Simulation summary

| crystal | space group | case | method | remark | result |
|---|---|---|---|---|---|
| c-Si | - | substitutional germanium dopant adjacent to a substitutional indium dopant, M_tot = 1 μ_B at q = 0, M_tot = 0 μ_B at q = -1 | DD-r²SCAN | from an extrapolated curve; such values missed their lab check | E(q = 0, Req of q = -1) − E(q = 0, Req of q = 0) 0.04 eV; Huang–Rhys factor for lattice relaxation after the charge-state change -1 → 0, evaluated in charge state 0 1.8 |
| 4H-SiC | P6_3mc | magnesium substituting for silicon adjacent to interstitial carbon, k-type Si site, M = 0 μB (q = +2), M = 1 μB (q = +1), metastable structure at q = +2 | hybrid DFT (HSE06) | it has rearranged away from the named sites; the same atoms are lower as another defect; such values missed their lab check | E(q = +2, Req of q = +1) − E(q = +2, Req of q = +2) 0.53 eV; Huang–Rhys factor for lattice relaxation after the charge-state change +1 → +2, evaluated in charge state +2 8.1; effective mode energy in charge state +2, one-dimensional +2/+1 configuration coordinate 60 meV; E(q = +1, Req of q = +2) − E(q = +1, Req of q = +1) 0.52 eV; Huang–Rhys factor for lattice relaxation after the charge-state change +2 → +1, evaluated in charge state +1 8.2; effective mode energy in charge state +1, one-dimensional +2/+1 configuration coordinate 58 meV |
| monoclinic ZrO2 | - | yttrium substituting for zirconium, total magnetic moment 2 μB for q = +1 and 1 μB for q = 0, metastable configuration at q = +1 | HISS | the same atoms are lower as another defect; from an extrapolated curve; such values missed their lab check | E(q = +1, Req of q = 0) − E(q = +1, Req of q = +1) 1.27 eV; Huang–Rhys factor for lattice relaxation after the charge-state change 0 → +1, evaluated in charge state +1 32 |
| HfZrO4 | Pc | S on O's site, on the O site with 2 Hf + 2 Zr neighbours at a mean 2.19 Å, net spin 0 μB at charge +4 and 1 μB at charge +3, in a metastable form at charge +3 | hybrid DFT (HSE06) | it has rearranged away from the named sites; one charge is never the lowest (negative U); such values missed their lab check | E(q = +4, Req of q = +3) − E(q = +4, Req of q = +4) 2.83 eV; E(q = +3, Req of q = +4) − E(q = +3, Req of q = +3) 2.03 eV |
| α-Al2O3 | R-3c | C on O's site, net spin 1 μB at charge -1 and 0 μB at charge -2, in a metastable form at charge -1 | hybrid DFT (HSE06) | such values missed their lab check | E(q = -1, Req of q = -2) − E(q = -1, Req of q = -1) 1.39 eV; Huang–Rhys factor for lattice relaxation after the charge-state change -2 → -1, evaluated in charge state -1 21; effective mode energy in charge state -1, one-dimensional -1/-2 configuration coordinate 59 meV; E(q = -2, Req of q = -1) − E(q = -2, Req of q = -2) 1.42 eV; Huang–Rhys factor for lattice relaxation after the charge-state change -1 → -2, evaluated in charge state -2 21; effective mode energy in charge state -2, one-dimensional -1/-2 configuration coordinate 60 meV |